DFT results

Task: estimate the PBEsol result for BaCaMg4As4 (Cmmm).
Answer: volume per atom 24 Å3/atom

Q: What does r2SCAN give for Co2Ni2AgAl5 (P2/m)?
A: The volume per atom is 12 Å3/atom.

Task: estimate the rev-vdW-DF2 result for V3S2Te4 (P3m1) (spins ferromagnetic).
Answer: volume per atom 23 Å3/atom

Q: What does rVV10 give for C16H11ITe (P1)?
A: The volume per atom is 12 Å3/atom.